1. gas-phase reaction Si(NMe2)3(OEt) → Si(NMe2)3(OH) + C2H4: PBE0-D3(BJ) (remark: not checked against measurements) activation enthalpy at 298 K (one step) 263.6 kJ/mol, activation entropy at 298 K and 1 bar (one step) 7 J/(mol K)
2. gas-phase reaction MoOF3 + SiH4 → Mo(O)HF2 + SiH3F: PBE0-D3(BJ) (remark: not checked against measurements) activation enthalpy at 298 K (one step, from separated reactants) 13.1 kJ/mol, activation entropy at 298 K and 1 bar (one step, from separated reactants) -160 J/(mol K)
3. vapor-phase conversion of RhCl(CO)2 and N2O to RhOCl(CO)2 and N2 via oxygen transfer: ωB97M-V//ωB97X-D3(BJ) (remark: this method missed its lab check on activation energies) activation enthalpy at 298 K (from separated reactants, singlet path) 111.6 kJ/mol
4. vapor-phase exchange reaction of Si(CH3)3(N(CH3)2) with AlH3 producing SiH(CH3)2(N(CH3)2) and AlH2(CH3): CCSD(T)//ωB97X-D3(BJ) (remark: not checked against measurements) activation enthalpy at 298 K (from separated reactants, singlet path) 68.6 kJ/mol
5. the gas-phase reaction InH2(iBu) → InH3 + Me2C=CH2: r²SCAN-D4//PBE0-D3(BJ) (remark: not checked against measurements) activation enthalpy at 298 K (one step) 107.2 kJ/mol
6. insertion channel of the gas-phase SiF2 + MoO2Cl2 reaction leading to MoO2(SiClF2)Cl: ωB97M-V//ωB97X-D3(BJ) (remark: this method missed its lab check on activation energies; a lower saddle may exist) activation enthalpy at 298 K (from separated reactants, singlet path) 5.8 kJ/mol
7. gas-phase reaction cyclo[C(CH2CH3)(SiCl3)CHCHCHCH] → cyclo[C(CHCH3)CHCHCHCH] + SiHCl3: rev-vdW-DF2//PBE0-D3(BJ) (remark: the same calculation in ωB97M-V missed its lab check on main-group barriers) activation enthalpy at 298 K (one step) 273.1 kJ/mol
8. the gas-phase abstraction SiF4 + CH3 → SiF3 + CH3F: PBE0-D3(BJ)//ωB97X-D3(BJ) (remark: the same calculation in ωB97M-V missed its lab check on activation energies) activation enthalpy at 298 K (from separated reactants, doublet path) 254.8 kJ/mol
9. gas-phase reaction GaMe2Cl + HF → GaMeFCl + CH4: PBE0-D3(BJ) (remark: not checked against measurements; the barrier from the reactants' complex may be much higher) activation enthalpy at 298 K (one step, from separated reactants) 29.8 kJ/mol, activation entropy at 298 K and 1 bar (one step, from separated reactants) -137 J/(mol K)
10. gas-phase reaction Si(CH3)3(N(CH3)2) + HOSiH2OSiH2OH → Si(CH3)3(OSiH2OSiH2OH) + HN(CH3)2, second reactant: a molecular model of a pair of neighbouring silanols; surface modeled: silica: r²SCAN-D4//ωB97X-D3(BJ) (remark: not checked against measurements; a proton relay through the neighboring OH wasn't searched, and can be far lower; part of the path wasn't followed, so the barrier may be higher) activation enthalpy at 298 K (from separated reactants, singlet path) 17.6 kJ/mol
11. homogeneous gas-phase protolytic reaction between HfF4 and HI producing HfF3I and HF: PW6B95-D3(BJ)//ωB97X-D3(BJ) (remark: the same calculation in ωB97M-V missed its lab check on activation energies; the saddle lies below the separated products) activation enthalpy at 298 K (from separated reactants, singlet path) 28.9 kJ/mol
12. gas-phase reaction Cu(thd)2 + HF → CuF(thd) + Hthd, thd: 2,2,6,6-tetramethyl-3,5-heptanedionato: ωB97M-V (remark: not checked against measurements; the saddle lies below the separated products; the barrier from the reactants' complex may be much higher) activation enthalpy at 298 K (one step, from separated reactants) 6.8 kJ/mol, Gibbs energy of activation at 298 K and 1 bar (one step, from separated reactants) 48 kJ/mol, Gibbs energy of activation at 500 K and 1 bar (one step, from separated reactants) 77 kJ/mol, Gibbs energy of activation at 700 K and 1 bar (one step, from separated reactants) 106 kJ/mol, activation entropy at 298 K and 1 bar (one step, from separated reactants) -138 J/(mol K)